DFT results

Q: What does r2SCAN+rVV10 give for Cs₂Pd₃Te₄ (Fmmm, orthorhombic)?
A: The ΔHf is -0.75 eV per atom.

Q: What does r²SCAN give for Nb₅Ga₁₃ (Cmmm, orthorhombic)?
A: The ΔHf is -0.36 eV per atom.

Task: estimate the r2SCAN+rVV10 result for rhombohedral PrOF.
Answer: ΔHf -4.12 eV per atom

Q: What does r2SCAN+rVV10 give for BaCrTe2 (Cmcm)?
A: The ΔHf is -1.14 eV per atom.

Task: estimate the r²SCAN result for BaCoP₂ (Cmcm, orthorhombic).
Answer: ΔHf -0.82 eV per atom

Task: estimate the r2SCAN+rVV10 result for zircon-type scandium orthovanadate (I4₁/amd, tetragonal).
Answer: ΔHf -3.18 eV per atom

Q: What does r²SCAN give for CuSnSbSe3 (Pmn21)?
A: The ΔHf is -0.32 eV per atom.

Task: estimate the GGA-PBEsol result for NaHo₃Ni₄B₁₆ (I-4m2, tetragonal).
Answer: ΔHf -0.45 eV per atom

Task: estimate the r²SCAN result for LiBa₂OsO₆ (Fm-3m, cubic).
Answer: ΔHf -2.25 eV per atom

Q: What does r²SCAN give for Li₂NBr (C2/m, monoclinic)?
A: The ΔHf is -0.96 eV per atom.

Task: estimate the GGA-PBEsol result for NaCaCu2Sb4 (P4mm).
Answer: ΔHf -0.28 eV per atom

Q: What does vdW-DF3-opt2 give for Pb₂TeI₂ (P3m1, trigonal)?
A: The ΔHf is -0.50 eV per atom.

Q: What does r²SCAN give for BiHg₂BeF₇ (P1, triclinic)?
A: The ΔHf is -2.37 eV per atom.

Q: What does rev-vdW-DF2 give for KCu₂Se₂ (I4/mmm, tetragonal)?
A: The ΔHf is -0.54 eV per atom.

Q: What does r²SCAN give for Rb₂Br₃ClF₂ (P4mm, tetragonal)?
A: The ΔHf is -1.51 eV per atom.

Q: What does r²SCAN give for Ba₃BiO (Pm-3m, cubic)?
A: The ΔHf is -1.70 eV per atom.

Task: estimate the r²SCAN result for K₂AuNbO₄ (Amm2, orthorhombic).
Answer: ΔHf -2.09 eV per atom

Q: What does r²SCAN give for YTeCl (Pmmn, orthorhombic)?
A: The ΔHf is -2.08 eV per atom.

Task: estimate the r²SCAN result for Li₁₂SnSb₃ (Pm-3m, cubic).
Answer: ΔHf -0.63 eV per atom

Q: What does r²SCAN give for LaNiGe (P6₃/mmc, hexagonal)?
A: The ΔHf is -0.75 eV per atom.

Q: What does r²SCAN give for Au₂O(SeO₃)₂ (Pba2, orthorhombic)?
A: The ΔHf is -0.40 eV per atom.

Q: What does r2SCAN+rVV10 give for beta-gallium sesquioxide?
A: The ΔHf is -2.15 eV per atom.
Experiment gives Ga2O3 (C2/m) a formation enthalpy of -1089 kJ/mol (298.15 K).

Q: What does r²SCAN give for Mg2IrSi (P63/mmc)?
A: The ΔHf is -0.64 eV per atom.

Task: estimate the r²SCAN result for Y₃Pt₄ (R-3, rhombohedral).
Answer: ΔHf -1.30 eV per atom

Q: What does r2SCAN+rVV10 give for ReSi₂O₃(PO₄)₃ (P-1, triclinic)?
A: The ΔHf is -2.40 eV per atom.

Task: estimate the r2SCAN+D4 result for tungsten(V) oxytribromide (Immm, orthorhombic).
Answer: ΔHf -1.09 eV per atom
As measured, WOBr3 (phase not stated) has a formation enthalpy of -527 kJ/mol (single crystal).

Q: What does HSE give for Cd₂ScSbO₆ (R3, rhombohedral)?
A: The ΔHf is -1.91 eV per atom.

Task: estimate the r²SCAN result for Zr₅Ge₃B (P6₃/mcm, hexagonal).
Answer: ΔHf -0.90 eV per atom

Task: estimate the r2SCAN+rVV10 result for P₄O₆S₄ (R3c, rhombohedral).
Answer: ΔHf -1.35 eV per atom

Q: What does HSE06+D3 give for AgHgNO₃ (Imm2, orthorhombic)?
A: The ΔHf is -0.06 eV per atom.

Task: estimate the r2SCAN+rVV10 result for CdInGaTe₄ (I-4, tetragonal).
Answer: ΔHf -0.45 eV per atom

Task: estimate the r²SCAN result for Co3Si (Fm-3m).
Answer: ΔHf -0.24 eV per atom